With HSE06, we obtain for a complex of a substitutional Mg impurity at the Ga site and a substitutional Mn impurity at the Ga site in GaN (charge +1, spin 1, about Cs symmetry, nucleus: Mn with 4 N at 1.76 to 1.82 Å, part of the defect and with the most spin) (remark: not checked against measurements) a C_Q(⁵⁵Mn) of 8.72 MHz and a η of 0.47.